underdense amorphous InGaZnO$_{4}$ of density 4.75 g/cm³, O atom (bonded to 1 In, 1 Ga and 1 Zn; 2.61 Å from the defect) at an O vacancy holding one H (charge -1; as H on metal; the missing O was bonded to 2 In and 1 Ga; nearest metals Ga at 1.9 Å, In at 2.0 Å, In at 2.2 Å, Zn at 3.3 Å and Zn at 3.4 Å) by LAK on r2SCAN geometries (remark: such values missed their lab check; a learned potential made the glass; the structure isn't a minimum in HSE06; metals trap two of the electrons, and in HSE06 such forms are almost never as stable as charge +1) → NQCC C_Q for ¹⁷O 4.72 MHz